Formula; Symmetry; System; Functional; Remark; Result
Ta3W4Mo; P4/mmm; (110) surface, 6.8 Å film; r2SCAN; -; vacuum work function 4.79 eV
orthorhombic Hg4SSe3; Pmn21; -; M08-SO; doubtful: the k-mesh, or the interpolation on it, may be too coarse; "calculated max. energy gap near EF 2.081 eV; calculated highest occupied to lowest unoccupied eigenvalue gap 2.081 eV"
trigonal Ni3Cu5In4 (10-10); P-3m1; 11.1 Å thin film; r2SCAN; -; "average nearest-neighbor distance 2.544 Å; slab thickness d between the centres of the outermost atoms 10.51 Å; shortest interatomic distance 2.490 Å"
tetragonal LiCuGa2Se4; I-42m; Ga-site Zn (Zn(Ga)), 1-in-10 replacement; PET-MAD-S 1.6 (machine-learned potential); -; substitution energy 0.11 eV
orthorhombic TaPd2 (010); Immm; 5.8 Å thin film; HISS; doubtful: it includes the strain energy of another functional's geometry; surface energy σ 2.67 J/m²
orthorhombic Cd2HgSe3; Imm2; Hg-site Li (Li(Hg)), 1-in-5 replacement; PBEsol+D3; -; "calculated max. energy gap near EF 0.290 eV; calculated highest occupied to lowest unoccupied eigenvalue gap 0.000 eV"
hexagonal Ru2CoNi; P-6m2; -; PBEsol+DMFT; -; "largest persistent d-electron local moment in the paramagnet 0.430 Bohr magnetons; largest instantaneous d-shell magnetic moment 1.581 Bohr magnetons; quasiparticle mass renormalisation 1.534"
RbCrVCl6; -; (11-20) film, about 9 Å thick, with I for the outermost Cl; PBEsol; -; largest single-site spin moment (m_max) 3.438 Bohr magnetons
Sc4PdNi2Cu; R-3m; neutral Cu-on-Sc antisite (next to 3 Cu, 4 Ni and 1 Pd), 32-atom cell, from the pure elements; r2SCAN+SOC; -; defect formation energy 1.32 eV
BaInTeO6; P312; (11-20) surface, 8.2 Å film; MS0; -; mean density of states in a window of roughly ±0.2 eV centred on EF 0.878 states/eV per atom
ScPd7As2; I4/mmm; (100) surface, 6.0 Å film; HISS; -; vacuum work function 4.40 eV
rhombohedral MnGa4; R-3m; Mn-site Ta (Ta(Mn)), 1-in-6 replacement; PBEsol; -; substitution energy 0.84 eV
trigonal MgLaNi2Si2; P-3m1; neutral Mg-on-La antisite (Mg(La)), cell size N_atoms = 24; HISS; -; mean density of states in a window of roughly ±0.4 eV centred on EF 0.392 states/eV per atom
monoclinic Ta2SnO6; C2/m; -; PBEsol; -; "shear sound speed (polycrystalline) 2.504 km s⁻¹; Debye characteristic temperature from elastic data 342.4 K"
hexagonal Zr4C2TeSe (11-20); P-6m2; 8.7 Å thin film; HSEsol; -; vacuum work function 3.72 eV
rhombohedral ZnAlPS; R3m; -; mTASK; -; calculated minimum direct band gap 3.788 eV
KLiMnCl6; P312; -; EV93; -; largest single-site spin moment (m_max) 2.955 Bohr magnetons
monoclinic Cd4SSe3 (010); C2/m; 9.8 Å thin film; PBEsol; -; surface energy σ 0.63 J/m²
trigonal MgZn7S5Se3; P3m1; neutral Se-site vacancy (V(Se)) (site 2 of 3), cell size N_atoms = 48; DSH; -; "calculated max. energy gap near EF 2.889 eV; calculated highest occupied to lowest unoccupied eigenvalue gap 2.889 eV"
orthorhombic InSb3S6; Cmc21; -; rVV10; doubtful; electron effective mass m* 0.33 m_0
rhombohedral SrI2; R-3m; 2D slab, 3-layer; r2SCAN+D4; -; cleavage energy 0.12 J/m²
monoclinic CdHgZn3S5; Pm; -; r2SCAN; -; calculated electronic band gap 1.38 eV
TiRuRhIn; F-43m; (110) surface, 4.4 Å film; r2SCAN; -; mean density of states in a window of roughly ±0.2 eV centred on EF 0.668 states/eV per atom
CoSi4; I4/mmm; -; r2SCAN+SOC; -; mean density of states in a window of roughly ±0.4 eV centred on EF 0.245 states/eV per atom